Computed values

At the r2SCAN on HSE06 geometries level, Sn on P's site in zinc-blende GaP (F-43m) (charge +1, spin 1, about C3v symmetry, nucleus: P with 4 Ga at 2.34 to 2.36 Å, 3.9 Å from the atom with the most spin, mean of 3 alike) (remark: the ground state is unsure; the isotropic part lacks core polarization) shows an isotropic ³¹P hyperfine coupling constant of 6.13 MHz and a ³¹P anisotropic hyperfine coupling constant b (A∥ = a + 2b) of 3.62 MHz.